Computed values

At the optB88-vdW//r2SCAN+rVV10 level, the reaction O-H* + MoCl5 → O-MoCl4* + HCl at a full inhibitor layer of methanethiol (bound by MeSH + OH* → CH3S* + H2O; 4.5 per nm²), less one molecule per cell, on non-crystalline Al2O3 with 7.2 surface OH groups per square nanometer (A = 1.11 nm² per cell) (remark: not checked against measurements; an unconfirmed saddle; one patch of a glass that a learned potential made; the slab has a lower form) shows an apparent activation energy relative to the separated reactants of 0.34 eV, an ETS − EIS, with the adsorbed state as initial state (IS) of 2.09 eV and an increase in TS energy caused by the inhibitor, relative to the uninhibited surface, each at its best site of 1.57 eV.
At the r2SCAN+rVV10 level, the reaction [C4H9S]* + Mo(NtBu)2(NMe2)2 → NMe2* + [C4H9S]Mo(NtBu)2(NMe2) (Mo(NtBu)2(NMe2)2 = bis(tert-butylimido)bis(dimethylamido)molybdenum) at a full inhibitor layer of butanethiol (bound by BuSH → C4H9S* + ½ H2; 5.6 per nm²) on bare TiN(100) (1.78 nm² cell) (remark: not checked against measurements; from a constrained structure, not a true saddle; the reference layer relaxed to a lower form) shows an apparent activation energy relative to the separated reactants of 7.64 eV and an ETS − EIS, with the adsorbed state as initial state (IS) of 8.22 eV.
At the rev-vdW-DF2//r2SCAN+rVV10 level, the reaction [C6H5N]H* + MoCl5 → [C6H5N]MoCl4* + HCl at a full inhibitor layer of aniline (bound by aniline → C6H6N* + ½ H2; 2.6 per nm²) on bare molybdenum(110) (A = 1.54 nm² per cell) (remark: not checked against measurements) shows an apparent activation energy relative to the separated reactants of -0.34 eV, a reaction energy from the separated reactants to the adsorbed products of -1.11 eV and a reaction energy between isolated reactants and isolated products of -0.54 eV.
According to HSE06-D3(BJ)//r2SCAN+rVV10, the reaction O-H* + Hf(NMe2)4 → O-Hf(NMe2)3* + HNMe2 (Hf(NMe2)4 = tetrakis(dimethylamido)hafnium) at a full inhibitor layer of (dimethylamino)trimethylsilane (bound by SiMe3(NMe2) + H* → SiC3H9* + C2H7N; 2.7 per nm²) on amorphous MoO3, OH coverage 4.1 nm⁻² (native MoOx model) (A = 1.46 nm² per cell) (remark: not checked against measurements; a surface atom is drawn up, over an unknown barrier; from a constrained structure, not a true saddle; its electronic state is in doubt; may be too low, as electrons probably enter the slab's coarsely sampled conduction band; one patch of a glass that a learned potential made; the top may be a constrained point on the way into the layer) has an apparent activation energy relative to the separated reactants of 0.18 eV.
At the optB88-vdW//r2SCAN+rVV10 level, the reaction O-[C3H9Si]* + Hf(NMe2)4 → O-Hf(NMe2)3* + [C3H9Si]NMe2 (Hf(NMe2)4 = tetrakis(dimethylamido)hafnium) at a full inhibitor layer of (dimethylamino)trimethylsilane (bound by SiMe3(NMe2) + H* → SiC3H9* + C2H7N; 2.0 per nm²) on beta-Si3N4 (0001) with 6.0 OH and 6.0 NH groups per nm² (A = 1.50 nm² per cell) (remark: not checked against measurements; from a constrained structure, not a true saddle; the slab has a lower form) shows an apparent activation energy relative to the separated reactants of 1.66 eV and an ETS − EIS, with the adsorbed state as initial state (IS) of 2.38 eV.
At the r2SCAN+rVV10 level, the reaction Mo(NtBu)2(NMe2)2 → Mo(NtBu)2(NMe2)* + NMe2* (Mo(NtBu)2(NMe2)2 = bis(tert-butylimido)bis(dimethylamido)molybdenum) at a full inhibitor layer of pyridine (bound by pyridine → C5H4N* + ½ H2; 4.7 per nm²) on bare W(110) (1.48 nm² cell) (remark: not checked against measurements; a structure isn't fully relaxed; from a constrained structure, not a true saddle) shows an apparent activation energy relative to the separated reactants of 6.55 eV, an ETS − EIS, with the adsorbed state as initial state (IS) of 7.29 eV and an increase in TS energy caused by the inhibitor, relative to the uninhibited surface, each at its best site of 11.99 eV.
According to r2SCAN+rVV10, the reaction [C2H3O2]* + Ru(dmpd)2 → dmpd* + [C2H3O2]Ru(dmpd)* (Ru(dmpd)2 = bis(2,4-dimethylpentadienyl)ruthenium) at a full inhibitor layer of acetic acid (bound by AcOH → C2H3O2* + ½ H2; 7.6 per nm²), less one molecule per cell, on bare Ru(0001) (1.57 nm² cell) (remark: not checked against measurements; from a constrained structure, not a true saddle) has an apparent activation energy relative to the separated reactants of 4.85 eV and an ETS − EIS, with the adsorbed state as initial state (IS) of 5.45 eV.
According to HSE06-D3(BJ)//r2SCAN+rVV10, the reaction O-H* + Ru(EtCp)2 → O-Ru(EtCp)* + EtCpH (Ru(EtCp)2 = bis(ethylcyclopentadienyl)ruthenium) at a full inhibitor layer of bis(dimethylamino)dimethylsilane (bound by SiMe2(NMe2)2 + H* → SiC4H12N* + C2H7N; 2.1 per nm²), less one molecule per cell, on non-crystalline SiO2 with 4.1 surface OH groups per square nanometer (A = 1.45 nm² per cell) (remark: not checked against measurements; one patch of a glass that a learned potential made; the reference layer relaxed to a lower form; the slab has a lower form) has an apparent activation energy relative to the separated reactants of 1.37 eV, an ETS − EIS, with the adsorbed state as initial state (IS) of 2.41 eV, a reaction energy from the separated reactants to the adsorbed products of 0.79 eV and a reaction energy between isolated reactants and isolated products of 2.11 eV.